crystal & space group & case & method & longest distance from B to its first shell of neighbours [Å] & mean transverse strain [%] \\
\hline
MoFeB$_{8}$ & C2/m, No. 12 & -1.5% uniaxial strain along [010] & GGA-PBE & 2.033 & 0.262 \\